| compound | space group | theory | remark | energy of mixing ΔE$_{mix}$ (reference states: Au$_4$AgGa and Au$_4$AgIn, both in space group Cmmm) [meV per atom] |
|---|---|---|---|---|
| Au8Ag2InGa | C2/m | GAM | doubtful: it includes the strain energy of another functional's geometry | 3.243 |